First-principles data

With PBE+D3(BJ), we obtain for Hf2TiS6 (C2/m) (+1% biaxial strain in the (001) plane) a hole mass (harmonic mean over directions) of 0.563 m_e, an energy relative to the unstrained cell of 1.971 meV/atom and a mean in-plane stress, positive in tension of 1.667 GPa.

With r2SCAN meta-GGA, we obtain for monoclinic SnAl2Cd3O8 (Cm) (remark: doubtful) a hole mass (harmonic mean over directions) of 4.218 m_e.

Calculations on vacancy-ordered double perovskite cesium tellurium chloride (uniaxial [110] strain of -1%) with DFT-LDA (remark: doubtful) yield a hole mass (harmonic mean over directions) of 1.550 m_e.

With vdW-DF-cx, we obtain for ReO3-type aluminum fluoride (under biaxial strain of -2% in the (001) plane) (remark: doubtful) a hole mass (harmonic mean over directions) of 2.622 m_e.

Calculations on orthorhombic AlInSc6N8 (Pmmm) (uniaxial [100] strain of +1.5%) with GGA-PBE yield a hole mass (harmonic mean over directions) of 0.364 m_e, an energy relative to the unstrained cell of 2.679 meV/atom and a uniaxial stress, positive in tension of 5.121 GPa.

With GGA-PBEsol, we obtain for rock-salt potassium fluoride (uniaxial [001] strain of +1%) (remark: doubtful) a hole mass (harmonic mean over directions) of 2.687 m_e.

Calculations on orthorhombic GaC2N (P2221) with GGA-PBEsol yield a hole mass (harmonic mean over directions) of 0.397 m_e.

Calculations on ZnSnO2 (P4mm) with r2SCAN+rVV10 (remark: doubtful) yield a hole mass (harmonic mean over directions) of 1.095 m_e.

With GGA-PBEsol, we obtain for YNbO4 (P21) a hole mass (harmonic mean over directions) of 1.758 m_e.

With GFN1-xTB (tight binding), we obtain for monoclinic ordered Ge0.3Si0.7 (Cm) (under biaxial strain of +1% in the (100) plane) a hole mass (harmonic mean over directions) of 0.237 m_e, an energy relative to the unstrained cell of 2.185 meV/atom and a mean in-plane stress, positive in tension of 1.518 GPa.

With GGA-PBEsol, we obtain for tetragonal ordered Sc0.6In0.4N (I4/mmm) (under biaxial strain of +0.75% in the (110) plane) (remark: doubtful: the gap is so narrow that the bands may be inverted) a hole mass (harmonic mean over directions) of 0.475 m_e.

With AM05, we obtain for InAlN2 (P3m1) a hole mass (harmonic mean over directions) of 0.393 m_e.

With r2SCAN+rVV10, we obtain for monoclinic Y2Sc5N7 (C2/m) a hole mass (harmonic mean over directions) of 0.355 m_e.

Calculations on rhombohedral ordered W0.5Mo0.5S2 (R3m) (uniaxially strained by +3% along [1-100], zero transverse strain) with PBE+D3(BJ) yield a hole mass (harmonic mean over directions) of 0.622 m_e, an energy relative to the unstrained cell of 10.78 meV/atom and a uniaxial stress, positive in tension of 6.662 GPa.

Calculations on GeSi2O6 (C2) (-0.75% uniaxial strain along [001]) with GGA-PBEsol (remark: doubtful) yield a hole mass (harmonic mean over directions) of 3.349 m_e.

Calculations on tetragonal ordered Sc0.5Al0.5N (P4/mmm) (+1.6% biaxial strain parallel to (110), zero out-of-plane strain) with DFT-LDA yield a hole mass (harmonic mean over directions) of 0.261 m_e, an energy relative to the unstrained cell of 8.418 meV/atom and a mean in-plane stress, positive in tension of 8.339 GPa.